* the reaction MoCl2* + H* → MoCl* + HCl* on Si-terminated tetragonal MoSi2(112): optB88-vdW//rev-vdW-DF2 (remark: this method puts whole depositions too far uphill) ΔE_r (each adsorbed species calculated separately) 1.56 eV